Within HSE06, hafnium substituting for tantalum in Mo₂Ta₂W₃ (C2/m) (sublattice concentration 1/8) is found to have a mean density of states in a window of roughly ±0.4 eV centred on EF of 0.472 states/eV per atom.
Within PBEsol, zinc substituting for palladium in AgPd₂Sr₂ (P4/mbm) (sublattice concentration 1/12) is found to have a mean density of states in a window of roughly ±0.4 eV centred on EF of 0.442 states/eV per atom.
Within r2SCAN+D3(BJ), SbTeBr (P3m1) is found to have a C44 of 10.62 GPa and a Poisson's ratio (Voigt–Reuss–Hill average) of 0.253.
The (001) surface of Ba2NiO4 (I4/mmm) (6.4 Å film) was studied in HSE06, where its calculated Eg equals 0.00 eV.
Within r2SCAN, Ag₈Y (I4/mmm) is found to have an a of 8.867 Å, a lattice parameter c of 4.258 Å, a density of 9.443 g/cm3, an average distance from each atom to its closest neighbor of 2.886 Å and a closest atom–atom distance of 2.862 Å.
A (010) slab of Al₄AuPdY₂ (Amm2) (slab thickness = 6.5 Å) was studied in WC, where its vacuum work function equals 3.72 eV.
Zinc substituting for gold (site 3 of 4) in Ag₂Au₉Pd (P4/mmm) (sublattice concentration 1/36) was studied in LDA, where its mean density of states in a window of roughly ±0.4 eV centred on EF equals 0.291 states/eV per atom.
Within PET-OMat-S (machine-learned potential), a (112̄0) slab of Ni₃Sn₂Zr₂ (R3m) (slab thickness = 8.7 Å) is found to have a surface energy σ of 1.48 J/m2.